First-principles data

Task: estimate the r²SCAN result for TaRe2C2 (#63).
Answer: total magnetic moment per atom 0.0 μB/atom

Q: What does r²SCAN give for MnCo2P2 (#139)?
A: The total magnetic moment per atom is 1.0 μB/atom.

Q: What does r2SCAN+U give for MnF3 (Cmcm)?
A: The total magnetic moment per atom is 0.0 μB/atom.

Task: estimate the r²SCAN result for ScPt2Sn (P63/mmc).
Answer: total magnetic moment per atom 0.0 μB/atom

Q: What does r2SCAN+rVV10 give for Lu2Se3 (lutetium(III) selenide) (#12)?
A: The total magnetic moment per atom is 0.0 μB/atom.

Task: estimate the r²SCAN result for Li2LuScO4 (#119).
Answer: total magnetic moment per atom 0.0 μB/atom

Q: What does r²SCAN give for Yb2AsS (R-3m)?
A: The total magnetic moment per atom is 0.2 μB/atom.

Task: estimate the r2SCAN+rVV10 result for Rb2S3 (rubidium trisulfide) (#36).
Answer: total magnetic moment per atom 0.0 μB/atom

Task: estimate the r2SCANh result for Na4FeO4 (sodium ferrate(IV)) (#15).
Answer: total magnetic moment per atom 0.4 μB/atom

Task: estimate the HSEsol result for Mg2SiSe4 (I-42m).
Answer: total magnetic moment per atom 0.0 μB/atom

Q: What does r2SCAN+D3 give for Rb3(BF4)(BH4)2 (#44)?
A: The total magnetic moment per atom is 0.0 μB/atom.

Q: What does r²SCAN give for SrY2TiO6 (#4)?
A: The total magnetic moment per atom is 0.0 μB/atom.